Simulation summary

Within MACE-MPA-0 (machine-learned potential), Sr₂Nb₃O₈ [C2/m, no. 12] is found to have a bulk modulus B_0 of 104 GPa.

Within mBEEF, Hf₂PtNi [P2₁/m, no. 11] (remark: doubtful: it includes the strain energy of another functional's geometry) is found to have an E_form of -0.92 eV atom⁻¹.

Within DFT-PBEsol, UCd [P4/mmm, no. 123] is found to have a min. optical phonon freq. at Γ (imag. as negative) of 92.19 cm⁻¹.

CaTcF6 [R-3] (-1% biaxial strain in the (0001) plane) was studied in DFT-PBEsol, where its lattice parameter along the a axis equals 5.823 angstrom, its cell parameter along the c axis equals 14.63 angstrom, its calculated density equals 2.922 g cm⁻³, its mean nearest-neighbour distance equals 1.963 angstrom, its shortest Tc nearest-neighbour distance equals 1.925 angstrom and its longest Tc–neighbour distance in the first coordination sphere equals 1.925 angstrom.

Within optB88-vdW, Ta₄CoP [P4/mcc, no. 124] is found to have an E_form of -0.44 eV atom⁻¹.

ScCr₄C₄ [I4/m, no. 87] (+1% uniaxial strain parallel to [110]) was studied in DFT (r2SCAN), where its volume equals 10.3 Å3/atom.

Within HSE06+D3, Mg₂Ga₂S₅ [P3̄m1, no. 164] is found to have a volume of 20.0 Å3/atom.

Within HSE12s, Mo₂CrTaN₄ [P3̄m1, no. 164] (using the Mo₂CrRuN₄ cell parameters) is found to have a single-crystal elastic constant C33 of 896.8 GPa, a single-crystal elastic constant C44 of 260.2 GPa, a Poisson's ratio from the Hill-averaged bulk and shear moduli of 0.242, a longitudinal acoustic velocity (polycrystalline average) of 8.284 km s⁻¹, a polycrystalline shear wave velocity of 4.833 km s⁻¹ and a θ_D from elastic constants of 755.9 K.

Ba2SrZr3O9 [Cmm2] was studied in DFT-PBEsol, where its calculated density equals 5.968 g cm⁻³, its mean nearest-neighbour distance equals 2.243 angstrom, its lattice parameter along the a axis equals 5.895 angstrom, its unit-cell parameter b equals 17.67 angstrom, its cell parameter along the c axis equals 4.167 angstrom and its mean distance d_avg of the 6 nearest atoms from the Zr site equals 2.084 angstrom.

Within rVV10, C₄H₁₀Cl₂N₁₀Zn [C2/c, no. 15] is found to have a calculated bandgap of 4.19 eV.

MgZr₃Pt₂ [P4/mmm, no. 123] was studied in DFT (r2SCAN), where its E_form equals -0.67 eV atom⁻¹.

Within LDA+U, KCrOsO₆ [P312, no. 149] is found to have a largest on-site spin moment of 2.687 μ_B.